Simulation summary

HfTiS<sub>2</sub>Se<sub>2</sub> (space group Pm); r2SCAN+D3(BJ); lattice constant a: 6.206 Å; lattice constant b: 3.586 Å; lattice constant c: 11.96 Å; density: 5.598 g/cm³; mean distance to the nearest neighbour: 2.498 Å; β of the conventional cell: 90.12 °